| compound | system | method | remark | net Bader charge per area of the lower Mo [e/nm²] | net Bader charge per area of the upper Mo3Si [e/nm²] |
|---|---|---|---|---|---|
| bcc Mo(110) / Mo-terminated A15 Mo3Si(001) junction | listed bottom to top, common cell with 20:6 surface unit cells, peak strain 2%, successive crystals' close-packed directions rotated 10° | r2SCAN meta-GGA | an idealized interface; a layer is distorted or partly rebuilt | 0.2 | -0.2 |